## W2N (I41/amd), free-standing 0.75 nm thick (101) film, 12 atomic layers, both faces W-terminated and cut 0.94 Å above the next N/W layer
DFT-r2SCAN results
remark: not checked against measurements; magnetic here, unlike the bulk, perhaps spuriously
energy per atom relative to the bulk crystal at 0 K: 0.642 eV atom⁻¹
energy relative to bulk, normalised to the nominal surface area (T = 0 K): 3.21 J/m2

## cubic RuAl (Pm-3m, cubic), substrate-free layer, 4.01 nm thick, parallel to the (110) plane, thickness of 19 atomic planes
PBEsol on rescaled r²SCAN geometries results
remark: not checked against measurements
energy per atom relative to the bulk crystal at 0 K: 0.105 eV atom⁻¹
energy relative to bulk, normalised to the nominal surface area (T = 0 K): 2.54 J/m2